Simulation summary

crystal; functional; net change in energy since the start [eV]
Si: the Si(001) surface with 4 Cl added and 2 Si removed, structure 636f73; PBEsol; 0.26
HfO2: polar orthorhombic HfO2 with 2 H added, in charge state +2, structure 1676e0; DFT (r2SCAN); -0.40
SiC: 4H-SiC with 2 Al and 3 C added, and 2 Si removed, in charge state −1, structure 0b7326; PBEsol; -0.39